Simulation summary

According to r2SCAN meta-GGA, Zr3MoMn8 in #1 has an average QTAIM charge of Zr of 1.24 e, an average QTAIM charge of Mo of -0.33 e and an average QTAIM charge of Mn of -0.42 e. At the HSE06 hybrid DFT level, RbCa2Br5 in #71 shows a computed lowest direct bandgap of 5.08 eV and a computed energy gap including spin-orbit interaction of 4.99 eV. At the r2SCAN meta-GGA level, Ba3Zr2TiO9 in #164 shows a B/G ratio of 1.61, a longitudinal wave speed c_L of 7.06 km s⁻¹, a transverse speed of sound of 4.12 km s⁻¹, a Debye sound velocity v_D of 4.57 km s⁻¹, a Debye temperature (Θ_D) of 563 K and a minimum lattice thermal conductivity of 1.5 W m⁻¹ K⁻¹. At the r2SCAN meta-GGA level, ScMgSb in #129 shows a real part of the dielectric function at 633 nm of 15 and an imaginary relative permittivity (2nk) at 633 nm of 12.